tetragonal Mn2RuAg [P4/nmm, tetragonal] was studied in DFT-r2SCAN, where its max. atomic moment equals 3.82 Bohr magnetons, its Js equals 0.00 T, its Fermi-level spin polarization magnitude equals 0.00 % and its magnetic energy difference ΔE = E_other − EFM (lowest-energy other order) equals -208 meV per magnetic atom. Within DFT-r2SCAN, tetragonal Y4ZrSi3 [I4/mcm, tetragonal] is found to have a max. atomic moment of 0.82 Bohr magnetons, a Js of 0.24 T and a Fermi-level spin polarization magnitude of 48 %. Within DFT-r2SCAN, hexagonal Ac5Si3 [P63/mcm, hexagonal] (remark: the magnetic order is undecided) is found to have a max. atomic moment of 0.06 Bohr magnetons, a Js of 0.03 T, a Fermi-level spin polarization magnitude of 33 % and a magnetic energy difference ΔE = E_other − EFM (lowest-energy other order) of 1 meV per magnetic atom. Within r²SCAN+rVV10, monoclinic BC35N2 [Cm, monoclinic] is found to have a max. atomic moment of 0.10 Bohr magnetons, a Js of 0.01 T, a Fermi-level spin polarization magnitude of 21 % and a magnetic energy difference ΔE = E_other − EFM (lowest-energy other order) of 33 meV per magnetic atom. tetragonal Mg2VO4 [I41/amd, tetragonal] was studied in r²SCAN+U (remark: the magnetic order is undecided), where its max. atomic moment equals 0.76 Bohr magnetons, its Js equals 0.16 T and its magnetic energy difference ΔE = E_other − EFM (lowest-energy other order) equals 0.0 meV per magnetic atom. Within DFT-r2SCAN, tetragonal Hf2MnCd2 [I4/mmm, tetragonal] is found to have a max. atomic moment of 3.54 Bohr magnetons, a Js of 0.00 T, a Fermi-level spin polarization magnitude of 0.00 % and a magnetic energy difference ΔE = E_other − EFM (lowest-energy other order) of -10 meV per magnetic atom. Within DFT-r2SCAN, eta-Fe5Si3 is found to have a max. atomic moment of 2.46 Bohr magnetons, a Js of 0.00 T, a Fermi-level spin polarization magnitude of 0.00 % and a magnetic energy difference ΔE = E_other − EFM (lowest-energy other order) of -11 meV per magnetic atom. Experiment gives it an ordered moment of 1.55 μB (Mn5Si3 type, for Fe, other of two inequivalent Fe sites) and a saturation magnetisation of 0.75 T. Within DFT-r2SCAN, orthorhombic Eu3GaO [Cmcm, orthorhombic] is found to have a max. atomic moment of 6.76 Bohr magnetons, a Js of 0.00 T, a Fermi-level spin polarization magnitude of 0.00 % and a magnetic energy difference ΔE = E_other − EFM (lowest-energy other order) of -11.1 meV per magnetic atom. cubic SrCo7F16 [Fm-3m, cubic] was studied in r²SCAN+U (remark: the magnetic order is undecided), where its max. atomic moment equals 2.71 Bohr magnetons, its Js equals 0.13 T and its magnetic energy difference ΔE = E_other − EFM (lowest-energy other order) equals -10 meV per magnetic atom. orthorhombic CeNb3O9 [Pna21, orthorhombic] was studied in DFT-r2SCAN (remark: the magnetic order is undecided), where its max. atomic moment equals 0.89 Bohr magnetons, its Js equals 0.07 T and its magnetic energy difference ΔE = E_other − EFM (lowest-energy other order) equals 0.0 meV per magnetic atom. monoclinic Ti2FeSi2 [C2/m, monoclinic] was studied in DFT-r2SCAN, where its max. atomic moment equals 1.06 Bohr magnetons, its Js equals 0.00 T, its Fermi-level spin polarization magnitude equals 0.00 % and its magnetic energy difference ΔE = E_other − EFM (lowest-energy other order) equals -19 meV per magnetic atom. Within r²SCAN+U, rhombohedral TlNi15CrSi7O32 [R3m, rhombohedral] (remark: the magnetic order is undecided) is found to have a max. atomic moment of 2.48 Bohr magnetons, a Js of 0.02 T and a magnetic energy difference ΔE = E_other − EFM (lowest-energy other order) of -1 meV per magnetic atom.